r2SCAN meta-GGA run on Ba3Ir2Ga (P2_1/c) finished: calculated band gap including spin-orbit coupling = 0.00 eV
r2SCAN meta-GGA run on Ta3Fe3N (Fd-3m) finished: calculated band gap including spin-orbit coupling = 0.00 eV
HSE06 hybrid DFT run on La4BiSb2As (P2/m) finished: calculated band gap including spin-orbit coupling = 0.00 eV
r2SCAN meta-GGA run on TaCoP2 (Pnma) finished: calculated band gap including spin-orbit coupling = 0.00 eV